Computed values

1. Ag₂SiAs₂ in I4̄2d, (110) surface, 9.6 Å film: MACE-MPA-0 (machine-learned potential) surface formation energy 0.40 J m⁻²
2. Y₄CS₃ in I4/mmm, (100) surface, 13.4 Å film: hybrid DFT (HSE06) (remark: doubtful: it includes the strain energy of another functional's geometry) surface formation energy 0.67 J m⁻²
3. NiMn₅ in P6̄2m, (101̄0) surface, 3.7 Å film: MACE-MPA-0 (machine-learned potential) (remark: doubtful) surface formation energy 2.20 J m⁻²
4. In₂SrI₄ in C2/m, (110) surface, 13.3 Å film: DFT (PBEsol) surface formation energy 0.17 J m⁻²
5. NiHf₂C in Cmcm, (001) surface, 8.4 Å film: BLYP (remark: doubtful: it includes the strain energy of another functional's geometry) surface formation energy 2.09 J m⁻²
6. PtNi3 in R-3m, (10-10) surface, 6.8 Å film: DFT (LDA) (remark: doubtful: it includes the strain energy of another functional's geometry) surface formation energy 2.66 J m⁻²
7. ordered Hf₀.₈Ti₀.₂N in I4/m, (100) surface, 7.0 Å film: DFT (PBEsol) surface formation energy 2.20 J m⁻²
8. Cu₅Pt in P2/m, (001) surface, 12.5 Å film: DFT (r2SCAN) surface formation energy 1.71 J m⁻²
9. Ga₄Ni₂CoCa in R3̄m, (112̄0) surface, 6.0 Å film: DFT (PBEsol) surface formation energy 1.35 J m⁻²
10. LaRb₃Cl₆ in C2/m, (010) surface, 12.0 Å film: TM (remark: doubtful: it includes the strain energy of another functional's geometry) surface formation energy 0.16 J m⁻²
11. Rh₃ZrY₂ in P3̄m1, (101̄0) surface, 16.3 Å film: hybrid DFT (HSE06) (remark: doubtful: it includes the strain energy of another functional's geometry) surface formation energy 1.30 J m⁻²
12. AlZr₂Si₂ in C2/c, (010) surface, 7.8 Å film: rMS-RPBEl (remark: doubtful: it includes the strain energy of another functional's geometry) surface formation energy 1.66 J m⁻²
13. InCo₂Hf₂ in P4/mbm, (100) surface, 7.1 Å film: DFT (PBEsol) surface formation energy 2.02 J m⁻²
14. CeYbSe₃ in Cmcm, (110) surface, 15.2 Å film: DFT (PBEsol) surface formation energy 0.85 J m⁻²
15. Zn₂PtZr in F4̄3m, (110) surface, 8.9 Å film: DFT (r2SCAN) surface formation energy 1.51 J m⁻²
16. Sc2Te3 in Immm, (010) surface, 17.3 Å film: PET-OMAD-S+D3(BJ) (machine-learned potential) surface formation energy 0.69 J m⁻²
17. Na2CrF4 in P21/c, (010) surface, 9.4 Å film: DFT (r2SCAN) surface formation energy 0.47 J m⁻²
18. Cu₄NiPtCo₂ in P3m1, (112̄0) surface, 5.1 Å film: DFT (PBEsol) surface formation energy 2.12 J m⁻²
19. InTi₂N MAX phase, (101̄0) surface, 7.9 Å film: DFT (LDA) (remark: doubtful: it includes the strain energy of another functional's geometry) surface formation energy 2.57 J m⁻²
20. Hf5N4 in I4/m, (100) surface, 10.6 Å film: HSEsol (remark: doubtful: it includes the strain energy of another functional's geometry) surface formation energy 2.42 J m⁻²
21. LuPdAl in P-62m, (10-10) surface, 18.6 Å film: DFT (r2SCAN) surface formation energy 1.68 J m⁻²
22. CuRhTi in I4mm, (110) surface, 8.9 Å film: hybrid DFT (HSE06) (remark: doubtful: it includes the strain energy of another functional's geometry) surface formation energy 2.02 J m⁻²
23. ZrRuSb in F-43m, (110) surface, 15.5 Å film: DFT (LDA) (remark: doubtful: it includes the strain energy of another functional's geometry) surface formation energy 1.70 J m⁻²
24. GaReSi in P4/nmm, (110) surface, 11.2 Å film: HSEsol (remark: doubtful: it includes the strain energy of another functional's geometry) surface formation energy 2.56 J m⁻²
25. sodium tetraiodoaluminate in I4̄, (100) surface, 10.7 Å film: DFT (r2SCAN) surface formation energy 0.04 J m⁻²
26. η-Sn₄Au in Ccce, (010) surface, 5.9 Å film: hybrid DFT (HSE06) (remark: doubtful: it includes the strain energy of another functional's geometry) surface formation energy 0.36 J m⁻²
27. Ga₄Ag₂Sc₃ in C2/m, (001) surface, 21.8 Å film: DFT (PBEsol) surface formation energy 1.22 J m⁻²
28. PdBaS₂ in Cmcm, (110) surface, 17.0 Å film: hybrid DFT (HSE06) surface formation energy 0.34 J m⁻²
29. CuYO₃ in Pnma, (100) surface, 6.2 Å film: DFT (r2SCAN) surface formation energy 1.16 J m⁻²
30. Y2TeS in R3m, (11-20) surface, 4.0 Å film: DFT (PBEsol) surface formation energy 0.95 J m⁻²
31. TlAgO₂ in R3̄m, (112̄0) surface, 6.9 Å film: PET-OMAD-S (machine-learned potential) surface formation energy 0.55 J m⁻²
32. SnGe₃Se₃Te in Cm, (010) surface, 10.1 Å film: DFT (r2SCAN) surface formation energy 0.30 J m⁻²